NiSiF6·6H2O (R-3): calculated and measured properties

### Density
| source | value | notes |
|---|---|---|
| r2SCAN+U+rVV10 | 2.32 g/cm³ | calculated |
| measured | 2.13 g/cm³ | trigonal |
| measured | 2.134 g/cm³ | trigonal |